* RhF₂* + H* → RhF* + HF* on Si-terminated RhSi(011) (MnP-type, b < a < c): harmonic transition-state theory on r2SCAN+rVV10//rev-vdW-DF2 (remark: the same calculation in rev-vdW-DF2 missed its lab check on barriers; a bond is so stretched that an adsorbate may be little more than its pieces; the saddle is only one stage's, and another may be higher; DFT didn't follow the whole path; a reactant or product has no intact minimum) log10 of the reverse rate constant in s⁻¹ at 300 °C, per site at unit coverages 8.8
* 4H-SiC (space group #186), native C interstitial (Cᵢ), 4H polytype, charge -1, Cs symmetry, local vibrational mode: the 4th highest of 4, in a phonon gap: r²SCAN fraction of the mode's kinetic energy localized on the defect's C atom 0.25, squared amplitude of the normalized mass-weighted eigenvector on a Si atom 1.78 Å from the defect C 0.12, squared amplitude of the normalized mass-weighted eigenvector on a Si atom 1.77 Å from the defect C 0.10, modal KE fraction (nearby Si, higher value of 2) 0.09, fractional contribution to the mode kinetic energy from one C neighbor 1.43 Å from the defect's C 0.09, modal KE fraction (nearby Si, lower value of 2) 0.07